H2O adsorbed on Ru(10-15) precovered with 1.2 dmpd per nm², 1.69 nm² cell, dmpd: 2,4-dimethylpentadienyl
functional: optB88-vdW//rev-vdW-DF2
remark: the same calculation in rev-vdW-DF2 missed its lab check on clean surfaces
E_ad (negative = bound): -0.81 eV

alpha-quartz SiO2 (P3221), Ga on Si's site next to Mg on Si's site, in its lowest form at each charge
functional: r²SCAN
remark: the supercell may bias an open shell's anisotropy; not checked against measurements
slope of the defect formation energy versus biaxial strain in the (001) plane (tensile positive) for charge state 0: -61 meV/%
strain derivative of the defect formation energy for uniaxial stress along [100] (tensile strain positive), charge state 0, minimum over defect orientations: -47 meV/%
rate of change of the formation energy with uniaxial-stress tensile strain along [100], q = 0, highest value over orientations: -2 meV/%

4H-silicon carbide, phosphorus substitutional on carbon complexed with a vanadium substitutional on silicon, 4H polytype, charge 0, spin 1, on the quasi-cubic site of C and the quasi-cubic site of Si, about C3v symmetry, nucleus: P with 3 Si at 2.15 to 2.16 Å and 1 V at 2.28 Å, part of the defect, 2.28 Å from the atom with the most spin
functional: r2SCAN on HSE06 geometries
N↑ − N↓ in the atom's Voronoi cell: 0.031 electrons

reaction Al(CH3CH(CH2)CH3)2(Cp)* → Al(CH3CH(CH2)CH3)2* + (Cp)* on Al-terminated D023-ZrAl3(110)
functional: r2SCAN+rVV10//rev-vdW-DF2
remark: this method puts whole depositions too far uphill
reaction energy with each species adsorbed separately: -0.67 eV

beta-gallium oxide (C2/m, monoclinic), iron substitutional on gallium complexed with an indium substitutional on gallium (Fe_Ga–In_Ga), charge +1, spin 2, on the Ga site with 6 O at a mean 2.00 Å and the Ga site with 6 O at a mean 2.00 Å, about C1 symmetry, nucleus: Ga with 6 O at 1.91 to 2.13 Å, 3.03 Å from the atom with the most spin
functional: PBEsol on HSE06 geometries
remark: the ground state is unsure; the isotropic part lacks core polarization
A_iso(⁶⁹Ga): 10.7 MHz
axial hyperfine coupling constant b of ⁶⁹Ga (with A∥ = a + 2b): 1.09 MHz

WOF4* on Si-terminated tetragonal WSi2(112) with F* preadsorbed at 14.5 nm⁻², A = 1.24 nm²
functional: RPBE//rev-vdW-DF2
remark: the same calculation in rev-vdW-DF2 missed its lab check on clean surfaces; the surface itself rearranges; the layer has a lower arrangement that the search missed; may include a further rebuilding of the surface
E_ad (negative = bound): 0.16 eV

amorphous multicomponent oxide with In, Ga and Zn cations in a mole ratio of 1:4:1, O atom (bonded to 2 In and 1 Ga at 1.84 to 2.33 Å), no defects, quench #5
functional: HSE06 on r2SCAN geometries
remark: such values missed their lab check; a learned potential made the glass
¹⁷O C_Q: 4.84 MHz

single In adatom at a close-packed step of W(110)
functional: transition-state theory on r2SCAN+rVV10
remark: this method missed its lab check on barriers; the slab's magnetism may be an artefact
terrace hopping rate per path at 25 °C: 3.8e+07 s⁻¹
terrace hopping rate per path at 100 °C: 3.5e+08 s⁻¹
terrace hopping rate per path at 250 °C: 4.4e+09 s⁻¹
terrace hopping rate per path at 400 °C: 1.8e+10 s⁻¹